First-principles data

Fe2CoPt3Ni2 (space group R3m, No. 160) was studied in EAM (force field) (remark: doubtful: the cell and its end members may not have kept one structure), where its mixing enthalpy with respect to R3m FeCo2Ni and R3m FePt2Ni equals -19.80 meV/atom.
Within revPBE, FeCoPtNi (space group R3m, No. 160) (remark: doubtful: it includes the strain energy of another functional's geometry) is found to have a mixing enthalpy with respect to R3m FeCo2Ni and R3m FePt2Ni of 37.83 meV/atom.
Fe2Co3PtNi2 (space group R3m, No. 160) was studied in EAM (force field) (remark: doubtful: the cell and its end members may not have kept one structure), where its mixing enthalpy with respect to R3m FeCo2Ni and R3m FePt2Ni equals -21.47 meV/atom.